First-principles data

At the DFT-r2SCAN level, an O atom (bonded to 3 In and 1 Ga; 3.48 Å from the defect) at an O vacancy (charge 0; the missing O was bonded to 1 In, 1 Ga and 1 Zn; nearest metals Zn at 1.7 Å, Ga at 1.7 Å, In at 2.5 Å, Ga at 2.6 Å and In at 2.9 Å) in amorphous InGaZnO4 (remark: not checked against measurements; a learned potential made the glass; includes a lasting rearrangement of the glass; with the core hole its sign may differ) shows an initial-state contribution to the O 1s binding energy shift from the average over O atoms in the defect-free film of 0.23 eV and an initial-state oxygen 1s core-electron binding energy minus that of the same atom without the defect of 0.04 eV.